Simulation summary

tetragonal AgZn2BO4 [I-42m]; HSE06, with r²SCAN's spin-orbit correction; calculated photodiode Eg 2.05 eV
orthorhombic Nb4V2Si5 (niobium vanadium silicide) [Ibam], (101) surface plane; r2SCAN; surface energy 2.31 J/m2
cubic MgHg3Te4 (magnesium mercury telluride) [P-43m], (100) surface plane; r2SCAN (remark: may be polar); surface energy 0.92 J/m2
orthorhombic ScTeS [Cmcm]; the Boltzmann equation for a metal (on r²SCAN's electron-phonon coupling, with PBEsol's spin-orbit correction); electronic mean free path ℓ at T = 300 K from r²SCAN, with any spin–orbit coupling correction included 7.0 nm; phonon-limited electrical resistivity at 300 K (r2SCAN, including any spin-orbit correction) 36.37 μΩ-cm; ρ(300 K) for 8 nm × 8 nm wire (r2SCAN, SOC-corrected where applicable) 16.4 μΩ-cm; r2SCAN Drude scattering time τ of electrons at 300 K, including any SOC correction 10.4 fs; ρ_max/ρ_min over crystal directions 13.53; electron-phonon resistivity at 300 K along the direction of highest conductivity 14.03 μΩ-cm